With the mean of r²SCAN and BEEF-vdW, we obtain for O/Tc(0001) (ε = -2%) an O adsorption energy at 1/4 ML coverage of -3.48 eV, a differential O adsorption energy from 1/4 to 1/2 ML of -3.22 eV and an energy to exchange the top two layers with adsorbed oxygen of 0.00 eV/atom.
With the mean of r²SCAN and BEEF-vdW, we obtain for O adsorbed on monolayer Re on Pd(111) under +4% strain an O adsorption energy at 1/4 ML coverage of -4.06 eV, a differential O adsorption energy from 1/4 to 1/2 ML of -3.69 eV and an energy to exchange the top two layers with adsorbed oxygen of 0.61 eV/atom.
Calculations on oxygen on a monolayer of Mo on Pt on Pd(111) with r²SCAN (VASP, four layers) yield an O adsorption energy at 1/4 ML coverage of -4.30 eV and a differential O adsorption energy from 1/4 to 1/2 ML of -4.32 eV.
With the mean of r²SCAN and BEEF-vdW, we obtain for O adsorbed on monolayer Os on Ag(111) under -3% strain an O adsorption energy at 1/4 ML coverage of -3.49 eV, a differential O adsorption energy from 1/4 to 1/2 ML of -3.18 eV, an O adsorption energy (θ = 1/2 → 1 ML) of -2.04 eV, a change in work function at a coverage of 1/4 monolayer of -0.27 eV, a perpendicular O vibrational frequency at 1/4 ML of 373 cm⁻¹ and an energy to exchange the top two layers with adsorbed oxygen of 1.2 eV/atom.
Calculations on an O adlayer on a monolayer Ni film on the Cu(111) substrate with r²SCAN (VASP, free layers: 2, k points: 12, layers: 4) yield an O adsorption energy at 1/4 ML coverage of -2.82 eV.
With the mean of r²SCAN and BEEF-vdW, we obtain for oxygen on a monolayer of Re on Re on Al(111) an O adsorption energy at 1/4 ML coverage of -3.64 eV, a differential O adsorption energy from 1/4 to 1/2 ML of -3.64 eV, an O adsorption energy (θ = 1/2 → 1 ML) of -3.12 eV, a change in work function at a coverage of 1/4 monolayer of -0.06 eV and an energy to exchange the top two layers with adsorbed oxygen of 0.00 eV/atom.
With the mean of r²SCAN and BEEF-vdW, we obtain for O* on +3%-strained Fe_ML/Re/Fe(110) an O adsorption energy at 1/4 ML coverage of -3.47 eV, a perpendicular O vibrational frequency at 1/4 ML of 472 cm⁻¹ and an energy to exchange the top two layers with adsorbed oxygen of 0.066 eV/atom.
Calculations on an O adlayer on a monolayer Co film on the Rh(111) substrate with the mean of r²SCAN and BEEF-vdW yield an O adsorption energy at 1/4 ML coverage of -2.75 eV, a perpendicular O vibrational frequency at 1/4 ML of 437 cm⁻¹ and an energy to exchange the top two layers with adsorbed oxygen of 0.31 eV/atom.
Calculations on O/Ag(111) (ε = -2%) with the mean of r²SCAN and BEEF-vdW yield an O adsorption energy at 1/4 ML coverage of -0.24 eV, a differential O adsorption energy from 1/4 to 1/2 ML of 0.71 eV, an O adsorption energy (θ = 1/2 → 1 ML) of 1.69 eV, a change in work function at a coverage of 1/4 monolayer of 1.36 eV, a perpendicular O vibrational frequency at 1/4 ML of 386 cm⁻¹ and an energy to exchange the top two layers with adsorbed oxygen of 0.00 eV/atom.
With r²SCAN (our DFT code, free layers: 2, k points: 12, layers: 4), we obtain for O adsorbed on monolayer Ti on Re(0001) under +3% strain an O adsorption energy at 1/4 ML coverage of -6.85 eV and a change in work function at a coverage of 1/4 monolayer of 0.14 eV.
Calculations on oxygen on a monolayer of Co on Ni on Co(0001) at -3% strain with the mean of r²SCAN and BEEF-vdW yield an O adsorption energy at 1/4 ML coverage of -2.51 eV, a differential O adsorption energy from 1/4 to 1/2 ML of -1.41 eV, an O adsorption energy (θ = 1/2 → 1 ML) of -0.52 eV and an energy to exchange the top two layers with adsorbed oxygen of 0.14 eV/atom.
Calculations on O/Re(0001) (ε = +1.5%) with PET-MAD (a learned potential) yield an O adsorption energy at 1/4 ML coverage of -5.04 eV, a differential O adsorption energy from 1/4 to 1/2 ML of -4.84 eV, an O adsorption energy (θ = 1/2 → 1 ML) of -3.91 eV and a perpendicular O vibrational frequency at 1/4 ML of 532 cm⁻¹.
With the mean of r²SCAN and BEEF-vdW, we obtain for an O adlayer on a monolayer Pd film on the Pt(111) substrate an O adsorption energy at 1/4 ML coverage of -1.26 eV, a differential O adsorption energy from 1/4 to 1/2 ML of -0.67 eV, an O adsorption energy (θ = 1/2 → 1 ML) of 0.6 eV, a change in work function at a coverage of 1/4 monolayer of 0.60 eV, a perpendicular O vibrational frequency at 1/4 ML of 455 cm⁻¹ and an energy to exchange the top two layers with adsorbed oxygen of 0.033 eV/atom.
Calculations on chemisorbed O on 1 ML of Rh on Os-covered Pt(111) with the mean of r²SCAN and BEEF-vdW yield an O adsorption energy at 1/4 ML coverage of -1.89 eV, a differential O adsorption energy from 1/4 to 1/2 ML of -1.40 eV, an O adsorption energy (θ = 1/2 → 1 ML) of -0.68 eV, a change in work function at a coverage of 1/4 monolayer of 0.81 eV, a perpendicular O vibrational frequency at 1/4 ML of 443 cm⁻¹ and an energy to exchange the top two layers with adsorbed oxygen of -0.10 eV/atom.
With RPA (VASP, free layers: 2, layers: 4), we obtain for O on the Pd(111)-supported Ti monolayer with an interlayer of Pt (slab strained by +3%) an O adsorption energy at 1/4 ML coverage of -6.49 eV.
Calculations on oxygen on Ir(111) at -1.4% strain with RPA (VASP, free layers: 3, k points: 12, layers: 6) yield an O adsorption energy at 1/4 ML coverage of -1.65 eV.
Calculations on oxygen on a monolayer of Al on Mo on Al(111) at +2% strain with HSE06 (our DFT code, free layers: 4, k points: 18, layers: 7, vacuum ang: 20) yield an O adsorption energy at 1/4 ML coverage of -4.26 eV and a change in work function at a coverage of 1/4 monolayer of -0.04 eV.
With the mean of r²SCAN and BEEF-vdW, we obtain for an O adlayer on a monolayer Pd film on the Ru(0001) substrate an O adsorption energy at 1/4 ML coverage of -0.74 eV, a differential O adsorption energy from 1/4 to 1/2 ML of -0.12 eV, an O adsorption energy (θ = 1/2 → 1 ML) of 1.15 eV, a change in work function at a coverage of 1/4 monolayer of 0.97 eV, a perpendicular O vibrational frequency at 1/4 ML of 458 cm⁻¹ and an energy to exchange the top two layers with adsorbed oxygen of -0.12 eV/atom.
Calculations on O* on +3%-strained Fe_ML/Rh/Fe(110) with the mean of r²SCAN and BEEF-vdW yield an O adsorption energy at 1/4 ML coverage of -3.43 eV and an energy to exchange the top two layers with adsorbed oxygen of 0.48 eV/atom.
With the mean of r²SCAN and BEEF-vdW, we obtain for an O adlayer on a monolayer Ir film on the Os(0001) substrate an O adsorption energy at 1/4 ML coverage of -1.47 eV, a differential O adsorption energy from 1/4 to 1/2 ML of -1.21 eV, an O adsorption energy (θ = 1/2 → 1 ML) of -0.26 eV, a change in work function at a coverage of 1/4 monolayer of 0.50 eV, a perpendicular O vibrational frequency at 1/4 ML of 491 cm⁻¹ and an energy to exchange the top two layers with adsorbed oxygen of -0.044 eV/atom.
Calculations on O* on Rh(111) with the mean of r²SCAN and BEEF-vdW yield an O adsorption energy at 1/4 ML coverage of -1.93 eV, a differential O adsorption energy from 1/4 to 1/2 ML of -1.57 eV, an O adsorption energy (θ = 1/2 → 1 ML) of -0.66 eV, a change in work function at a coverage of 1/4 monolayer of 0.63 eV, a perpendicular O vibrational frequency at 1/4 ML of 468 cm⁻¹ and an energy to exchange the top two layers with adsorbed oxygen of 0.00 eV/atom.
Calculations on oxygen on two atomic layers of rhodium supported on the (0001) face of osmium with r²SCAN (our DFT code, free layers: 2, k points: 16, layers: 4) yield an O adsorption energy at 1/4 ML coverage of -2.40 eV and a differential O adsorption energy from 1/4 to 1/2 ML of -1.87 eV.
Calculations on oxygen on a monolayer of Pd on Ir(111) at +1% strain with the mean of r²SCAN and BEEF-vdW yield an O adsorption energy at 1/4 ML coverage of -1.06 eV, a perpendicular O vibrational frequency at 1/4 ML of 449 cm⁻¹ and an energy to exchange the top two layers with adsorbed oxygen of 0.059 eV/atom.
With the mean of r²SCAN and BEEF-vdW, we obtain for O/Mo(110) (ε = +2.1%) an O adsorption energy at 1/4 ML coverage of -4.31 eV, a differential O adsorption energy from 1/4 to 1/2 ML of -4.02 eV, an O adsorption energy (θ = 1/2 → 1 ML) of -3.50 eV, a perpendicular O vibrational frequency at 1/4 ML of 467 cm⁻¹ and an energy to exchange the top two layers with adsorbed oxygen of 0.00 eV/atom.
Calculations on chemisorbed O on 1 ML of Mo on Ag-covered Au(111) with the mean of r²SCAN and BEEF-vdW yield an O adsorption energy at 1/4 ML coverage of -4.82 eV, a change in work function at a coverage of 1/4 monolayer of -0.59 eV and an energy to exchange the top two layers with adsorbed oxygen of 1.3 eV/atom.
With PET-MAD (a learned potential), we obtain for O on the Rh(111)-supported Ru monolayer with an interlayer of Ir (slab strained by +2%) an O adsorption energy at 1/4 ML coverage of -3.81 eV, a differential O adsorption energy from 1/4 to 1/2 ML of -3.43 eV, an O adsorption energy (θ = 1/2 → 1 ML) of -2.48 eV and a perpendicular O vibrational frequency at 1/4 ML of 512 cm⁻¹.
With r²SCAN (VASP, free layers: 2, k points: 12, layers: 4), we obtain for O* on +3%-strained Re_ML/Rh/Re(0001) an O adsorption energy at 1/4 ML coverage of -3.94 eV, a differential O adsorption energy from 1/4 to 1/2 ML of -3.69 eV and an O adsorption energy (θ = 1/2 → 1 ML) of -3.36 eV.
Calculations on O adsorbed on monolayer Ru on Ir(111) under +8% strain with the mean of r²SCAN and BEEF-vdW yield an O adsorption energy at 1/4 ML coverage of -3.40 eV, a differential O adsorption energy from 1/4 to 1/2 ML of -2.62 eV, a change in work function at a coverage of 1/4 monolayer of 0.26 eV, a perpendicular O vibrational frequency at 1/4 ML of 396 cm⁻¹ and an energy to exchange the top two layers with adsorbed oxygen of 0.17 eV/atom.
With HSE06 (our DFT code, free layers: 2, k points: 12, layers: 4), we obtain for O/Ti(0001) (ε = -3%) an O adsorption energy at 1/4 ML coverage of -6.37 eV and a change in work function at a coverage of 1/4 monolayer of -0.47 eV.
With the mean of r²SCAN and BEEF-vdW, we obtain for an O adlayer on a monolayer Cu film on the Ru(0001) substrate an O adsorption energy at 1/4 ML coverage of -1.93 eV, a differential O adsorption energy from 1/4 to 1/2 ML of -0.78 eV, an O adsorption energy (θ = 1/2 → 1 ML) of 0.74 eV, a change in work function at a coverage of 1/4 monolayer of 0.88 eV, a perpendicular O vibrational frequency at 1/4 ML of 407 cm⁻¹ and an energy to exchange the top two layers with adsorbed oxygen of 0.17 eV/atom.
With BEEF-vdW (VASP, free layers: 3, k points: 12, layers: 6, spin orbit: False), we obtain for O adsorbed on monolayer Pt on Au(111) under +2% strain an O adsorption energy at 1/4 ML coverage of -1.51 eV and a perpendicular O vibrational frequency at 1/4 ML of 316 cm⁻¹.
With BEEF-vdW (VASP, free layers: 2, k points: 12, layers: 4), we obtain for an O adlayer on a monolayer Rh film on the Ru(0001) substrate an O adsorption energy at 1/4 ML coverage of -1.73 eV and a differential O adsorption energy from 1/4 to 1/2 ML of -1.10 eV.